sub-stoichiometric tetragonal Hf0.5Zr0.5O2 (P42/nmc) with 3.12% uncompensated vacancies on O sites, epitaxially strained to the (001) plane of the polar phase at -2% biaxial strain, in its own lowest-energy orientation, single Hf16Zr16O62 SQS by r²SCAN+rVV10 (remark: not checked against measurements) -> minimum pseudocubic lattice parameter 4.940 angstrom, intermediate pseudocubic lattice parameter 5.142 angstrom, length of the longest pseudocubic cell edge 5.195 angstrom
•Si≡Si3 defect near the HfO2/Si(001) interface, 0.7 Å into the Si from interface 2, the lower (001) face of Si against HfO2, total charge 0, reaction: Si-Cl + H2O → Si-OH + HCl by RPBE (remark: one path at one site in one model; an end point may not be fully relaxed; the path dips below its end; not checked against measurements) -> energy of the final state with respect to the neutral passivated site alone and a free H2O molecule 0.85 eV
(2×1)-reconstructed Si(100) surface with each dimer atom capped by a single H, band of the antisymmetric N-C stretch of CH3 bonded to N (2 modes per cell) at the reacting site after the step Si-H* + HfCp(NMe2)3 → Si-Hf(C5H5)(NMe2)2* + HNMe2, simulation cell of 1.2 nm² by PBEsol (remark: not checked against measurements; the product may have lower forms; rough, from few k-points) -> in-plane infrared intensity Ix + Iy per cell 54 km/mol
Y-W co-doped m-HfO2 (P21/c), 12.5 cat% Y and 6.25 cat% W, σ = 0, single SQS configuration, Hf26Y4W2O64 by LDA (remark: not checked against measurements) -> E − E_Pca2_1 -43.8 meV per formula unit